Q: What does PET-OMat-S (machine-learned potential) give for Be3ZnSe4 [Amm2]?
A: The lowest optical phonon at the zone centre (negative if imaginary) is 70.66 cm⁻¹.

Q: What does rVV10 give for ZrSn2S2Se4 [P3m1]?
A: The lowest optical phonon at the zone centre (negative if imaginary) is 19.91 cm⁻¹.

Q: What does SG4 give for In3Al3Sb2As4 [P3m1]?
A: The lowest optical phonon at the zone centre (negative if imaginary) is 27.05 cm⁻¹.

Q: What does GGA-PBEsol give for Ti2PtPd [Cmmm]?
A: The lowest optical phonon at the zone centre (negative if imaginary) is 103.4 cm⁻¹.

Task: estimate the DFT-LDA result for Ti2SiAsTe2 [P-4m2].
Answer: lowest optical phonon at the zone centre (negative if imaginary) 72.90 cm⁻¹

Task: estimate the GGA-PBEsol result for Ca2MgH6 [P-3m1].
Answer: lowest optical phonon at the zone centre (negative if imaginary) -520.9 cm⁻¹, mean electronic relative permittivity 5.573, long-wavelength refractive index (mean over directions) 2.361 and birefringence (extraordinary less ordinary index) 0.044

Task: estimate the r²SCAN result for scandium tantalate [Cmc21].
Answer: lowest optical phonon at the zone centre (negative if imaginary) 48.15 cm⁻¹, mean electronic relative permittivity 4.544 and long-wavelength refractive index (mean over directions) 2.132

Q: What does HSE give for Zr5Ru [Cmmm] (on the lattice of Nb5Ru)?
A: The lowest optical phonon at the zone centre (negative if imaginary) is 35.52 cm⁻¹.